Simulation summary

Ge4Sb2Se7 (R-3m); LDA (remark: doubtful: it includes the strain energy of another functional's geometry); formation energy: -0.28 eV atom⁻¹
zinc-blende CdTe (F-43m); PBEsol; CBM effective mass: 0.05 m0 [measured: electron mass = 0.11 m_e (zincblende, 300 K)]